Computed values

gas-phase dissociative electron attachment e⁻ + Ti(OMe)4(SMe2) → Ti(OMe)4⁻ + Me2S
functional: PBE0-D3(BJ)//ωB97X-D3(BJ)
remark: not checked against measurements
thermodynamic threshold energy at 0 K: -0.01 eV

the gas-phase dissociative ionization e⁻ + TiCl3(dmp) → TiCl3⁺ + dmp + 2 e⁻, dmp: 3-dimethylaminopropyl
functional: r2SCAN-D4//ωB97X-D3(BJ)
remark: not checked against measurements
thermodynamic threshold energy at 0 K: 11.44 eV

the gas-phase dissociative electron attachment e⁻ + Htriaz → CH3CHNNNHCH(CH3)2 + CH3⁻, parent molecule: 1,3-diisopropyltriazene
functional: CCSD(T)//ωB97X-D3(BJ)
remark: not checked against measurements
thermodynamic threshold energy at 0 K: 2.97 eV

gas-phase dissociative ionization e⁻ + Cr(CO)4(NMe3) → Cr(CO)4⁺ + NMe3 + 2 e⁻
functional: ωB97M-V//ωB97X-D3(BJ)
remark: not checked against measurements; far from the other functionals; a ground state's spin is unsure
thermodynamic threshold energy at 0 K: 7.67 eV